Calculated properties

Calculations on carbon diffusing along a symmetric Σ3 (111)[1-10] tilt grain boundary in BCC niobium with RPBE (remark: the same calculation in r2SCAN missed its lab check; a lower structure of the clean boundary exists) yield a ΔE_sub of C relative to the most stable C state there of 0.23 eV and a relative energy of interstitial C, referenced to the most stable C state there of 0.00 eV.
Calculations on carbon diffusion along the Σ5 (310)[001] symmetric tilt grain boundary in fcc rhodium with r2SCAN (remark: this method missed its lab check) yield a ΔE_sub of C relative to the most stable C state there of 1.48 eV and a relative energy of interstitial C, referenced to the most stable C state there of 0.00 eV.